Calculated properties

[PBEsol on HSE06 geometries] alpha-Al2O3 (R-3c), interstitial Al, charge -2, spin 1/2, about C3 symmetry, nucleus: Al with 3 O at 1.89 Å, part of the defect and with the most spin (remark: the state is in doubt; the isotropic part lacks core polarization): a_iso(²⁷Al) = 390 MHz, ²⁷Al dipolar hyperfine coupling b (A_∥ = a_iso + 2b) = 49.3 MHz